First-principles data

gaseous TaOCl2⁻ (singlet, anion of: dichlorooxotantalum) was studied in ωB97X-D3(BJ), where its harmonic wavenumber (mode 1 of 6 in ascending order) equals 89 cm-1, its harmonic wavenumber (mode 2 of 6 in ascending order) equals 96 cm-1, its harmonic wavenumber (mode 3 of 6 in ascending order) equals 208 cm-1, its harmonic wavenumber (mode 4 of 6 in ascending order) equals 338 cm-1, its harmonic wavenumber (mode 5 of 6 in ascending order) equals 363 cm-1 and its harmonic wavenumber (mode 6 of 6 in ascending order) equals 988 cm-1.

Within r2SCAN ΔSCF, an O atom (neighbours Ga at 1.81 Å (which has 4 O), Ga at 1.89 Å (6 O), In at 2.22 Å (6 O); 2.7 Å from the defect) at interstitial H (charge -1; as H on metal; nearest metals Zn at 1.6 Å, Ga at 2.0 Å, Zn at 2.2 Å, Zn at 2.8 Å and Ga at 2.9 Å) in amorphous InGaZnO4 (cooled at 3 K/ps) (remark: not checked against measurements; a learned potential made the glass; usually not the lowest form at this charge; without the cell's charged background, about 0.2 eV higher per unit of positive charge) is found to have a core-level O 1s binding-energy shift (relative to its element's mean in the defect-free film) of -0.25 eV.

The reaction O-H* + SiMe3(NMe2) → O-SiMe3* + HNMe2 (first ligand exchange) on hydroxylated wurtzite ZnO(10-10), with 3.0 terminal OH, 3.0 bridging OH and 3.0 H2O per nm² (A = 1.34 nm² per surface cell) was studied in HSE06-D3(BJ)//r2SCAN+rVV10 (remark: not checked against measurements), where its adsorption energy before reaction (negative if bound) equals -0.76 eV, its reaction energy (from the separated reactants to the separated products) equals -0.56 eV, its reaction energy (from the separated reactants to the separated products, at the best site found) equals -0.95 eV, its reaction energy (from the separated reactants to the adsorbed products, before desorption) equals -0.89 eV and its desorption energy of the gaseous product equals 0.32 eV.

Within HISS, an O vacancy holding two H in amorphous In-Ga-Zn oxide (In:Ga:Zn = 4:1:1) (remark: a learned potential made the glass; not checked against measurements; in r2SCAN it would probably ionise first at some sites; a larger cell would probably lower r2SCAN's barrier at most sites) is found to have a standard deviation over sites of the lowest single-hop barrier (charge 0, from two H on metals to H2) of 0.60 eV.

Within transition-state theory on r2SCAN+rVV10 (no better than guessing on published processes), the initial uptake of HfCl4 after the inhibitor C6H6 (100 Pa; a layer with a one-molecule gap in each cell wherever it stays) on clean W(110) vs. a-Si3N4 bearing 4.3 NH2/nm² and 4.3 NH/nm² (p_precursor = 10 Pa) (remark: this method missed its lab check on sticking probabilities; first steps on ideal surfaces, not a film's selectivity; one patch of a glass that a learned potential made; the slab has a lower form; this approach missed its lab check on selectivity; uptake on Si3N4 may be too high; uptake on W(110) may be too high) is found to have a log10 of the uptake rate on W(110) over that on Si3N4 (150 °C) of 0.0, a log10 of the uptake rate on W(110) over that on Si3N4 (250 °C) of 0.0 and a log10 of the uptake rate on W(110) over that on Si3N4 (350 °C) of 0.0.

ZnO (P63mc) at a doping level of 1.2×10²¹ cm⁻³ (2.78% substitution of Zn by Lu) (periodic dopants in the neutral charge state, lattice vectors of the r2SCAN-relaxed undoped host, spin-orbit effects omitted) was studied in TASK on r2SCAN geometries (remark: the same calculation in HSE06 missed its lab check), where its calculated change in the band gap on doping (between the host-like band edges) equals -0.017 eV.

Within r2SCAN+rVV10, MoOCl4 adsorbed on a full inhibitor layer of pyridine (bound by pyridine → C5H4N* + ½ H2; 4.7 per nm²) on clean W(110) (A = 1.48 nm² per cell) (remark: the adsorbed precursor is ionized, so this holds only at about one per cell) is found to have a shortest distance from the molecule's Cl to an inhibitor's H of 2.66 Å, a height of the precursor's Mo above the undisturbed layer's top heavy atom of 2.1 Å and a net Bader charge of the adsorbed molecule of -0.92 e.

The reaction O-SiH(NMe2)2* + NH2 → O-SiH(NMe2)(NMeCH2)* + NH3 (hydrogen abstraction by a radical; following O-H* + SiH(NMe2)3 → O-SiH(NMe2)2* + HNMe2; the grafted Si is bonded to one O of the surface) on α-cristobalite SiO2(101) with 4.9 single silanols per nm² (1.63 nm² cell) was studied in RPBE//r2SCAN+rVV10 (remark: not checked against measurements; depends by tenths of an eV on whether the radical is hydrogen-bonded; depends on whether the radical takes a hydrogen bond), where its activation barrier (from the adsorbed state) equals 0.01 eV, its transition-state energy (relative to the separated reactants) equals -0.02 eV, its reverse barrier (from the adsorbed products) equals 0.73 eV and its overall barrier (largest rise from any state to a later one, desorption included) equals 0.01 eV.

AlMe2Cl adsorbed on bare WC(0001), ending in W (coverage 1.14 per nm², intact) was studied in rev-vdW-DF2 (remark: the same calculation in r2SCAN+rVV10 missed its lab check; at best metastable, as a reacted form is lower in r2SCAN+rVV10), where its adsorption energy (against half a free [AlMe2Cl]2 molecule) equals -1.50 eV.

gaseous Ge(OH)⁻ (triplet, anion of: hydroxogermanium) was studied in ωB97X-D3(BJ), where its harmonic wavenumber (mode 1 of 3 in ascending order) equals 531 cm-1, its harmonic wavenumber (mode 2 of 3 in ascending order) equals 773 cm-1 and its harmonic wavenumber (mode 3 of 3 in ascending order) equals 3893 cm-1.

β-Si3N4(10-10) after 0.8 exchange reactions per nm² on the bare surface, each replacing 2 N with 3 O (surface area of 1.32 nm² per cell) was studied in r2SCAN+rVV10 (remark: a rebuilt layer, which a real surface needn't reach), where its number of broken back bonds in the cell equals 3.

Co(CH3C(O)CHC(CH2)O)(acac) adsorbed on Si-terminated CoSi2(111) (acac: acetylacetonate) was studied in r2SCAN+rVV10//rev-vdW-DF2 (remark: the same calculation in rev-vdW-DF2 missed its lab check), where its formation energy (against Co(s), CH4(g), H2O(g) and H2(g)) equals 10.50 eV.

a Pbcn Hf0.5Zr0.5O2 (011) slab in vacuum (12 cation layers) (indices based on a 4.9 × 5.7 × 5.2 Å unit cell, layered Hf/Zr ordering, bare surfaces) was studied in one-shot HSE06 on r2SCAN+rVV10 orbitals and geometries (remark: not checked against measurements; the k-mesh can miss a band edge), where its ionisation energy (face with the higher vacuum level) equals 8.18 eV, its ionisation energy (face with the lower vacuum level) equals 7.79 eV, its electron affinity (face with the higher vacuum level) equals 2.62 eV, its electron affinity (face with the lower vacuum level) equals 2.23 eV and its calculated band gap (counting any surface states) equals 5.6 eV.

Within transition-state theory on rev-vdW-DF2//r2SCAN+rVV10 (no better than guessing on published processes), the initial uptake of tricarbonyl(trimethylenemethane)ruthenium after the inhibitor (dimethylamino)trimethylsilane (100 Pa; a layer with a one-molecule gap in each cell wherever it stays) on clean Ru(0001) vs. hydroxylated m-ZrO2(-111) with 4.5 bridging OH/nm² (p_precursor = 10 Pa) (remark: this method missed its lab check on sticking probabilities; first steps on ideal surfaces, not a film's selectivity; the limits are for a further step that takes 1 s or no time; this approach missed its lab check on selectivity; uptake on Ru(0001) may be too high) is found to have a lower limit of log10 of the uptake rate on Ru(0001) over that on ZrO2 (150 °C) of 13.5 and a upper limit of log10 of the uptake rate on Ru(0001) over that on ZrO2 (150 °C) of 20.9.

An In atom (bonded to 5 O and 1 H; to 6 O without the defect; 1.84 Å from the defect) at an O vacancy holding two H (charge 0; as two H on metals; the missing O was bonded to 3 In; nearest metals In at 2.0 Å, In at 2.2 Å, In at 2.5 Å, Zn at 2.6 Å and In at 3.6 Å) in amorphous In-Ga-Zn-O (In:Ga:Zn = 3:1:1) was studied in r2SCAN (remark: not checked against measurements; a learned potential made the glass; with the core hole its sign may differ), where its initial-state In 1s binding-energy shift (relative to its element's mean in the defect-free film) equals 0.00 eV and its initial-state In 1s binding-energy shift (relative to the same atom without the defect) equals -0.29 eV.

An O atom (of a hydroxyl; neighbours Zn at 1.96 Å (which has 4 O), In at 2.30 Å (5 O), In at 2.49 Å (7 O); H at 0.984 Å; 0.98 Å from the defect) at interstitial H (charge -1; as a hydroxyl; nearest metals In at 2.3 Å, Zn at 2.3 Å, In at 2.4 Å, In at 2.5 Å and In at 2.9 Å) in amorphous In-Zn-O with In:Zn = 2:1 was studied in LAK on r2SCAN geometries (remark: such values missed their lab check; a learned potential made the glass; it may ionize in a larger cell; metals trap two of the electrons, and in HSE06 such forms are almost never as stable as charge +1; includes a lasting rearrangement of the glass; the sign means little, as η is near 1), where its quadrupole coupling C_Q of ¹⁷O equals -4.97 MHz and its field-gradient asymmetry η equals 0.83.

Ta substituting for one Pd atom at a depth of 3.9 Å in Pd(100) was studied in rev-vdW-DF2 (remark: this method missed its lab check on pure metals), where its substitution energy (Ta taken from solid Ta, Pd returned to solid Pd) equals -3.15 eV.

a free-standing (100) slab of polar orthorhombic (Pca21) ZrO2 with 6 cation layers (ε_biaxial = +1.5%, bare slab, polar axis ∥ [001]) was studied in r2SCAN+rVV10 (remark: not checked against measurements), where its energy of the equally strained crystal that it was cut from relative to the bulk monoclinic (P21/c) phase without strain equals 54.9 meV per cation.

t-Hf0.5Zr0.5O2:Fe (P42/nmc) with 18.8% Fe on the cation sublattice and 4.69% charge-compensating V_O on the O sublattice (cell and ions relaxed to zero stress, single Hf13Zr13Fe6O61 SQS cell) was studied in r2SCAN+rVV10 (remark: the tetragonal cell is distorted, and is tetragonal only on average), where its effective coordination number of Fe equals 4.7, its mean bond length of Fe equals 1.964 Å, its effective coordination number of Hf equals 6.7, its mean bond length of Hf equals 2.134 Å, its effective coordination number of Zr equals 6.5 and its mean bond length of Zr equals 2.138 Å.

Within ωB97X-D3(BJ), gaseous ZnClBr⁺ (doublet, cation of: bromochlorozinc) is found to have a zero-point energy of 0.051 eV.

An In atom (with a share of the trapped electrons; neighbours O at 2.17, 2.20, 2.23, 2.27 and 2.57 Å; nearest metal Ga at 2.82 Å; 1.77 Å from the defect) at an O vacancy (charge 0; the missing O was bonded to 1 In, 1 Ga and 1 Zn; nearest metals Ga at 1.4 Å, In at 1.8 Å, Zn at 2.5 Å, In at 3.5 Å and In at 3.5 Å) in amorphous In-Ga-Zn-O (In:Ga:Zn = 1:1:4) was studied in r2SCAN (remark: such values missed their lab check, which had only other elements; a learned potential made the glass), where its quadrupole coupling C_Q of ¹¹⁵In equals -104 MHz and its field-gradient asymmetry η equals 0.85.

Within transition-state theory on rev-vdW-DF2//r2SCAN+rVV10, the reaction Ge2H6(g) → GeH3* + GeH3* (dissociative adsorption; GeH3 goes to the Ge atom and GeH3 to the Si atom) at the two atoms of one dimer (bare Si and bare Ge) on hydrogen-covered Si0.75Ge0.25 (001) surface with 2×1 periodicity, apart from the reaction site, with in-plane lattice constrained to silicon (ε = −1.0%) (A = 2.36 nm² per surface cell) (remark: r2SCAN+rVV10 missed its lab check on barriers; one random arrangement of the alloy) is found to have a log10 of the rate constant of crossing the barrier in s⁻¹ (from the adsorbed state, 800 °C) of 9.2 and a log10 of the rate constant of crossing the barrier in s⁻¹ (from the adsorbed state, 1000 °C) of 9.7.

rutile TaO2 (P42/mnm) (r2SCAN structure) was studied in LAK + Boltzmann transport with a constant mean free path (remark: not checked against measurements; the lattice has imaginary phonons at 295 K in one or more functionals), where its transverse orbital magnetoresistance Δρ/ρ (averaged over three axes, with field times mean free path at 100 T nm) equals 0.20 %, its transverse orbital magnetoresistance Δρ/ρ (averaged over three axes, with field times mean free path at 1000 T nm) equals 13 %, its longitudinal orbital magnetoresistance Δρ/ρ (averaged over three axes, with field times mean free path at 100 T nm) equals 0.15 % and its longitudinal orbital magnetoresistance Δρ/ρ (averaged over three axes, with field times mean free path at 1000 T nm) equals 7.0 %.

Within r2SCAN, an O atom (bonded to 4 Zn; 3.99 Å from the defect) at interstitial H (charge -1; as a hydroxyl; nearest metals Zn at 2.4 Å, Zn at 2.6 Å, Zn at 2.7 Å, Zn at 2.7 Å and Zn at 2.9 Å) in amorphous In-Zn-O with In:Zn = 1:1 (remark: such values missed their lab check; a learned potential made the glass; it may ionize in a larger cell; metals trap two of the electrons, and in HSE06 such forms are almost never as stable as charge +1; includes a lasting rearrangement of the glass) is found to have a quadrupole coupling C_Q of ¹⁷O of 1.09 MHz and a field-gradient asymmetry η of 0.71.